At the DFT-PBEsol level, a (001)-oriented surface of monoclinic Nb1 Zr1 (#11) (t_film = 22.6 Å) shows a vacuum work function of 3.45 eV.
At the DFT-r2SCAN level, a (110)-oriented film of Ag2 Sr1 (approximately 8 Å thick, with Al on the outermost Ag sites) shows a vacuum work function of 3.29 eV.
At the DFT-PBE level, a (0001)-oriented surface of A7 Sb (t_film = 18.4 Å) shows a vacuum work function of 4.26 eV. In the lab, Sb (rhombohedral, R-3m) shows a work function of 4.55 eV.
According to DFT (LDA), a two-dimensional (2D) nanosheet of monoclinic Mo1 Se4 Ta1 (#8) (thickness of 5 layers) has a vacuum work function of 5.77 eV.
According to DFT-PBEsol, a (010)-oriented surface of MnP-type NiGe (t_film = 6.9 Å) has a vacuum work function of 4.67 eV.
According to DFT (LDA), a two-dimensional (2D) nanosheet of tetragonal Cu1 O2 Pb1 (#99) (thickness of 4 layers) (remark: doubtful) has a vacuum work function of 6.17 eV.
According to vdW-DF-cx, the (0001) surface of NaMo3Se3 (P63/m) (6.8 Å film) has a vacuum work function of 4.07 eV.
According to PBE+D3(BJ), a two-dimensional (2D) nanosheet of rhombohedral Bi3 Se4 (#166) (thickness 1 layer) has a vacuum work function of 4.52 eV.
According to DFT-PBE, a (112̄0)-oriented surface of rhombohedral C1 Hf1 N1 Ti1 (#160) (t_film = 4.7 Å) has a vacuum work function of 3.18 eV.
According to DFT-PBE, a (010)-oriented surface of orthorhombic Ga1 V3 (#65) (t_film = 6.2 Å) has a vacuum work function of 4.53 eV.
According to DFT-PBEsol, a (010)-oriented surface of orthorhombic ordered Zr₀.₅Ti₀.₅Si (#26) (t_film = 5.1 Å) has a vacuum work function of 3.98 eV.
At the BLYP level, a (001)-oriented surface of orthorhombic Ag1 Cu2 Sn1 (#63) (t_film = 8.8 Å) shows a vacuum work function of 4.05 eV.
At the DFT-r2SCAN level, a sheet of SnTiSe4 shows a vacuum work function of 5.91 eV.
According to rev-vdW-DF2, the (11-20) surface of Si3C2Sn (P3m1) (3.5 Å film) has a vacuum work function of 4.47 eV.
At the AM05 level, the (001) surface of rutile VO2 (P42/mnm) (7.0 Å film) shows a vacuum work function of 4.55 eV. In the lab, VO2 (P21/c) shows a work function of 4.81 eV.
At the DFT-PBE level, a (110)-oriented film of Fe1 Rh1 (with a thickness of about 11 Å) shows a vacuum work function of 4.76 eV.